Calculated properties

a mean-field microkinetic model on optB88-vdW//rev-vdW-DF2 (worse than guessing on published processes) gives Mo-on-Mo(110) thermal ALD with (C5H5)Mo(CO)2NO dosed before N₂H₄ in each cycle (doses: 10 Pa for 2 s then 100 Pa for 10 s, with 5 s purges) (remark: this model missed its lab check; the model has no sink for the precursor's carbon, so any that stays limits growth; saturation is unsure, as dense layers rebuild the surface; no growth of Mo, with solid C favoured; that may be false, as this functional puts deposition too far uphill; not yet steady) a net per-cycle Mo growth at 100 °C of 0.00 atoms/nm².
rev-vdW-DF2 gives the F_Al defect 2.2 Å beneath the Al/Rh-terminated (110) surface of RhAl (F moves off-site on relaxation) a z(F) − z(top atoms of clean surface) of -1.02 Å, a displacement Δr of F from its nominal lattice site of 1.54 Å, a F–Al NN distance of 1.82 Å, a q_Bader(F) of -0.86 e and a largest shift in a host atom's position of 0.34 Å.
HSE06 on r2SCAN geometries predicts that a Zn atom (bonded to 4 O; to 5 O without the defect; 2.36 Å from the defect) at an O vacancy holding two H (charge 0; as two H on metals; the missing O was bonded to 1 In, 1 Ga and 2 Zn; nearest metals In at 1.9 Å, Zn at 2.4 Å, Zn at 2.4 Å, Ga at 2.7 Å and Zn at 3.4 Å) in amorphous In-Ga-Zn oxide (In:Ga:Zn = 1:1:2) (remark: such values missed their lab check; a learned potential made the glass; includes a lasting rearrangement of the glass) has an electric quadrupole interaction constant C_Q(⁶⁷Zn) of -24.0 MHz.
transition-state theory on r2SCAN+rVV10 predicts that the reaction Ru(cymene)(chd) → Ru(cymene)* + chd* (with further changes of bonds; Ru(cymene)(chd) = (1,3-cyclohexadiene)(p-cymene)ruthenium) on bare C54-TiSi2(001) (1.57 nm² cell, gas at 10 Pa) (remark: this method missed its lab check on sticking probabilities; a higher saddle may lie on the way; crowded by its periodic images; other bonds change too; the adsorbed molecule has a nearly broken bond; the slab has a lower form; with estimated vibrations) has a log10(net TOF / s⁻¹) at 150 °C, without competing reactions of 4.1, a log10(net TOF / s⁻¹) at 250 °C, without competing reactions of 4.1, a log10(net TOF / s⁻¹) at 350 °C, without competing reactions of 4.1 and a log10(net TOF / s⁻¹) at 450 °C, without competing reactions of 4.0.
RPBE//rev-vdW-DF2 predicts that the reaction Ni(dmap)2* → Ni(dmap)* + dmap* on Ni-terminated δ-Ni2Si(100) (axes b < a < c) (dmap: 1-dimethylamino-2-propoxide) (remark: this method puts whole depositions too far uphill) has a ΔE of reaction with adsorbates at infinite separation of -1.87 eV.
transition-state theory on optB88-vdW//r2SCAN+rVV10 gives the reaction N-H* + Ru(EtCp)(dmpd) → N-Ru(dmpd)* + EtCpH (Ru(EtCp)(dmpd) = (2,4-dimethylpentadienyl)(ethylcyclopentadienyl)ruthenium) at a full inhibitor layer of acetylacetone (enol) (bound by Hacac + NH2* → C5H7O2* + NH3; 3.4 per nm²) on amorphous Si₃N₄ surface with 4.3 NH₂ nm⁻² and 4.3 NH nm⁻² (in-plane cell area 1.16 nm², pressure of the gas 10 Pa) (remark: not checked against measurements; from a constrained structure, not a true saddle; its edge-sharing tetrahedra may be unusually reactive; one patch of a glass that a learned potential made; the slab has a lower form; with estimated vibrations) a log k (base 10, k in s⁻¹) for the surface reaction from the adsorbed state at 250 °C of -76.7.
HSE06 on r2SCAN geometries predicts that an O atom (neighbours Zn at 1.96 Å (which has 4 O), Zn at 1.97 Å (4 O), Zn at 1.98 Å (4 O), Zn at 2.10 Å (4 O); 2.47 Å from the defect) at interstitial H (charge 0; as H on metal; nearest metals Zn at 1.7 Å, In at 2.3 Å, Zn at 2.5 Å, Ga at 2.6 Å and Ga at 3.2 Å) in a-In–Ga–Zn–O with cation ratio In:Ga:Zn = 1:3:6 (remark: a learned potential made the glass; the structure isn't a minimum in HSE06; this form is never the stable one in HSE06) has a s-channel spin population in the atom's projector augmented-wave sphere of 0.005 electrons and a p-orbital spin population in the atom's PAW sphere of 0.069 electrons.
HSE06 on r2SCAN geometries gives an O atom (bonded to 2 In and 2 Ga; 2.80 Å from the defect) at an O vacancy (charge +2; the missing O was bonded to 1 In and 2 Ga; nearest metals In at 2.2 Å, Ga at 2.2 Å, Ga at 2.3 Å, In at 3.4 Å and Zn at 3.4 Å) in amorphous In-Ga-Zn oxide (In:Ga:Zn = 2:3:1) (remark: such values missed their lab check; a learned potential made the glass) a ¹⁷O quadrupolar coupling constant C_Q of -2.84 MHz.
transition-state theory on optB88-vdW//r2SCAN+rVV10 gives the reaction O-H* + MoOCl4 → O-MoOCl3* + HCl at a full inhibitor layer of acetic acid (bound by AcOH + OH* → C2H3O2* + H2O; 3.4 per nm²), less one molecule per cell, on amorphous SiO₂ with 4.1 OH/nm² (in-plane cell area 1.45 nm², pressure of the gas 10 Pa) (remark: not checked against measurements; one patch of a glass that a learned potential made; the slab has a lower form; with estimated vibrations) an Ea(from adsorbed state, 400 °C) in the Arrhenius rate law of 1.07 eV, a log k (base 10, k in s⁻¹) for the surface reaction from the adsorbed state at 400 °C of 5.2, a common logarithm of the rate coefficient for the reverse process (per second) at 400 °C of 6.9 and a log10 of the reactive sticking probability at 400 °C of -4.8.
r²SCAN predicts that L12 lanthanum tristannide (remark: not checked against measurements; the lattice has imaginary phonons at 295 K in one or more functionals) has a squared Drude plasma energy of 52.1 eV².
HSE06-D3(BJ)//r2SCAN+rVV10 predicts that the reaction SiH4(g) + Cl* → H* + SiH3Cl(g) (exchange with a surface group; the two bonds swap partners) at a surface Ge atom next to Ge on chlorine-terminated Si(001)-2×1 surface (surface supercell of 2.36 nm²) (remark: not checked against measurements; a higher saddle may lie on the way; includes a rearrangement after desorption; other bonds change too; the saddle covers only a later part of the step) has a max(Ej − Ei) over all states i and later states j of the reaction path, including the desorbed state of 1.35 eV.
vdW-DF2 gives CpH adsorbed on Ru(0001), with a quarter layer of O in hcp hollows (2×2) (molecular adsorbate, areal density 0.99 nm⁻²) (remark: a bond of the surface opens) a min. d(C–O), adsorbate C to surface O of 1.47 Å.
ωB97M-V without VV10//ωB97X-D3(BJ) predicts that gaseous Ir(PH3) (name: (phosphine)iridium) (remark: not checked against measurements) has a static isotropic electronic polarizability α_iso of 11.3 Å3.
HSE06 on r2SCAN geometries gives an O atom (bonded to 2 In and 2 Ga; 3.26 Å from the defect) at interstitial H (charge +1; as a hydroxyl; nearest metals Zn at 2.4 Å, Zn at 2.4 Å, Zn at 2.4 Å, Ga at 2.4 Å and In at 2.7 Å) in amorphous InGaZnO4 of low density (5.53 g/cm³) (remark: such values missed their lab check; a learned potential made the glass) a ¹⁷O quadrupolar coupling constant C_Q of 3.36 MHz.
RPBE gives a single Ir adatom on one layer of pseudomorphic Ru on Ir(111) (remark: the same calculation in r2SCAN+rVV10 missed its lab check on metal adatoms; the added element's arrangement is assumed) an adsorption energy referenced to the isolated gas-phase atom (negative if bound) of -5.754 eV.
rev-vdW-DF2 gives C₅H₅N on bare Ni(111) (molecular adsorbate, areal density 1.20 nm⁻²) a min. d(N–Ni), adsorbate N to surface Ni of 1.95 Å.